Calculated properties

- alpha-cristobalite SiO₂ (101) surface carrying 4.9 × 10¹⁴ single silanols/cm², band of the antisymmetric N-C stretch of CH3 bonded to N (mixed with the rock of CH3 bonded to N; the higher in wavenumber of 2 such; one mode per cell) at the reacting site after the step O-HfCl3* + Me2NNH2 → O-HfCl2(NHNMe2)* + HCl (earlier: HfCl4 binds at O-H and loses Cl as HCl), 1.6 nm² cell: r2SCAN+rVV10 (remark: such values missed their lab check in r2SCAN+rVV10; the product may have lower forms) harmonic wavenumber 1216 cm-1